Simulation summary

## V₇Rh [Im3̄m, no. 229], Ir_Rh, 1 of 4 replaced
hybrid DFT (HSE06) results
remark: doubtful: it includes the strain energy of another functional's geometry
substitution energy E_sub: -0.80 eV

## CaFAt, 2D form
hybrid DFT (HSE06) results
calculated width of the largest electronic gap close to EF: 4.135 eV
calculated energy separation between the highest filled and lowest empty states: 4.135 eV